When the gas-phase dissociation Zn(allyl)2⁻ (rearranged) → Zn(allyl)⁻ + allyl is calculated with ωB97M-V//ωB97X-D3(BJ) (remark: not checked against measurements), the 0 K dissociation energy is 1.19 eV.
We ran LDA on a 5-layer stack of MoS2 in AbA BaB AcA CaC AcA stacking (stacking written from the bottom layer up, anion sites capitalized) (remark: not checked against measurements; the LDA lacks long-range dispersion) and found that its interlayer adhesion energy per interface is 12.80 meV/Å².
When the gas-phase reaction NiCl2 + SiH4 → NiHCl + SiH3Cl is calculated with CCSD(T)//PBE0-D3(BJ) (remark: not checked against measurements; the program warned about an electronic state; a large T1 diagnostic), the heat of reaction at 298 K (ΔH, negative if exothermic) is 49.9 kJ mol⁻¹.
When an In atom (bonded to 4 O; to 5 O without the defect; 2.86 Å from the defect) at an O vacancy (charge +2; the missing O was bonded to 2 In and 1 Zn; nearest metals Zn at 2.4 Å, Zn at 2.8 Å, In at 2.9 Å, Ga at 3.9 Å and Zn at 4.0 Å) in low-density a-InGaZnO4 (ρ = 4.75 g/cm³) is calculated with LAK on r2SCAN geometries (remark: such values missed their lab check, which had only other elements; a learned potential made the glass; includes a lasting rearrangement of the glass; the sign means little, as η is near 1), the nuclear quadrupole interaction constant C_Q(¹¹⁵In) is 245 MHz.
We ran r2SCAN+rVV10 on ZrO2 + 6.25 at.% Lu + 6.25 at.% Ta (cation basis), orthorhombic Pbca, antipolar (σ = 0, single SQS configuration, Zr28Lu2Ta2O64) (remark: not checked against measurements) and found that its energy relative to the polar o-phase (Pca2_1) is -14.4 meV per formula unit.
When the reaction Si-O + HF → Si-F + H-O of one molecule with one Si-O bond in borophosphosilicate glass with three B and two P to 14 Si (modelled as Si28B6P4O75) (at one 1.61 Å bond picked as typical, with the attacked Si bonded to 4 O, and the leaving O to 2 Si at an angle of 150° to the bond) is calculated with transition-state theory on r2SCAN+rVV10 (remark: not checked against measurements; the glass is a bond-switching model; no tunnelling or back reaction), the common logarithm of the preexponential factor A in s⁻¹ (T = 900 °C, zero-point contribution included) is 11.7.
When the (110) face of tantalum with one ruthenium atom incorporated substitutionally in its first atomic layer is calculated with r2SCAN+rVV10 on rescaled rev-vdW-DF2 geometries (remark: the same calculation in rev-vdW-DF2 missed its lab check on pure metals), the Ru-for-Ta substitution energy vs. solid ruthenium and tantalum is -1.05 eV and the impurity segregation energy, E(this site) − E(same site type 4.6 Å deep) is 0.23 eV.
We ran HSE on NaTl (Fd-3m) (r2SCAN structure) (remark: the lattice has imaginary phonons at 295 K in one or more functionals) and found that its Fermi velocity averaged over the Fermi surface is 8.32 ×10⁵ m/s.